Task: estimate the DFT (LDA) result for Pd4Ni (space group I4/mmm) (-2% uniaxial strain along [110]).
Answer: density of states within about 0.2 eV of the Fermi energy 1.793 states/eV per atom, spin polarization near the Fermi level -36.05 % and largest single-site spin moment (m_max) 0.813 μB

Q: What does PET-OMAD-S (machine-learned potential) give for CaAg (space group Cmcm) (remark: without LO-TO splitting)?
A: The highest optical phonon frequency at Γ is 190 1/cm.